Simulation summary

DD-PBE0 on HSE06 geometries run on AlN, B dopant on an Al site complexed with a Ca dopant on an Al site, charge +1, spin 1, about C1 symmetry finished: summed spin population Σρ(Al) = 0.01 electrons, summed spin population Σρ(B) = 0.00 electrons, summed spin population Σρ(Ca) = 0.05 electrons, summed spin population Σρ(N) = 1.95 electrons
LAK with a full core hole on r²SCAN geometries run on amorphous InZnO_x (In/Zn = 1/3), O atom (of a hydroxyl; neighbours In at 2.10 Å (which has 6 O), In at 2.20 Å (5 O), In at 2.32 Å (6 O); H at 0.973 Å; 0.97 Å from the defect) at interstitial H (charge +1; as a hydroxyl; nearest metals Zn at 2.3 Å, In at 2.5 Å, In at 2.5 Å, In at 2.7 Å and In at 2.8 Å), 1 eV broadening, energy scale calibrated to ZnO's measured peak (remark: such values missed their lab check; a learned potential made the glass) finished: onset energy of the oxygen K-edge NEXAFS spectrum at the 0.25 Mb level = 533.67 eV, normalized first moment of the O K-edge XAS spectrum over 528–548 eV = 539.48 eV, X-ray absorption peak energy Ep (O K edge, 1st of 2 peaks) = 535.4 eV, energy of the 2nd of 2 maxima in the oxygen K-edge X-ray absorption spectrum = 540.8 eV